HgWF₆ (mercury tungsten fluoride) (R3̄m) by r²SCAN → theoretical density 5.265 g/cm3, average nearest-neighbor distance ⟨dNN⟩ 2.040 Å, cell parameter a 5.869 Å, lattice parameter c 15.81 Å, mean bond length between the W site and its 6 nearest neighbours 1.856 Å
Nb3Mo2Co (Cmmm) by PBEsol → magnetic moment per atom 0.12 μ_B/atom